Calculated properties

- beta-NaFeO2-type CdGeN2: r²SCAN hole mass in the heaviest direction 3.78 mₑ, holes' distance to the next band at their edge 0.00 eV, holes' least distance to the next band, among the states near their edge 0.00 eV, distance from the holes' edge to the other spin's 0.00 eV